α-cristobalite SiO2(101) with 4.9 single silanols per nm², surface O atom (bonded to H and Si, and to Zr of the adsorbate; level with the adsorbate-free surface's top heavy atom) beside the adsorbed product of the step Zr-O-H* + Hf(NMe2)4 → Zr-O-Hf(NMe2)3* + HNMe2 (earlier: ZrCl4 binds at O-H and loses Cl as HCl, then H2O replaces the grafted group's Cl with OH, releasing HCl (three times)), coverage 0.61 per nm² by r2SCAN+rVV10 (remark: the product may have lower forms) -> bond distance R(O–H) 0.97 Å, bond distance R(O–Si) 1.66 Å, distance from surface O to the bonded Zr atom of the adsorbate 2.33 Å
gaseous SnMe2(tBu), name: (tert-butyl)dimethyltin by ωB97X-D3(BJ) -> shortest distance from the central tin atom to a ligand carbon atom 2.157 Å, maximum Sn–C distance (central atom to ligand) 2.191 Å, bond angle ∠(C–Sn–C) 107 °
the aqueous cleavage of the Ga-O bond of Ga(OH)2(H2O)-OSn(OH)3 (a cluster model of an oxide of In, Ga, Zn or Sn, such as IGZO or ITO) by HF, 3 further explicit waters, etchant at 1 mol/L, a path on which the metal first binds the new group by r2SCAN-D4/SMD//B3LYP-D4 (remark: this method missed its lab check; the change with temperature is unreliable; the metal has fewer neighbors than in many solids, so may react far more easily than its film; the metal may hold too few waters; ωB97M-V's barriers on metals are below measured ones; forms with a further bridge, which can be much lower, were left out) -> log₁₀(k_TST/s⁻¹) per bond (80 °C, [etchant] = 1 M) 6.0
a-InZnO (In:Zn = 2:1), In atom (bonded to 5 O; 2.68 Å from the defect) at an O vacancy (charge +2; the missing O was bonded to 3 In and 1 Zn; nearest metals Zn at 1.9 Å, In at 2.3 Å, In at 2.6 Å, In at 2.7 Å and In at 3.2 Å) by HSE06 on r2SCAN geometries (remark: such values missed their lab check, which had only other elements; a learned potential made the glass) -> ¹¹⁵In NMR quadrupolar coupling parameter C_Q 282 MHz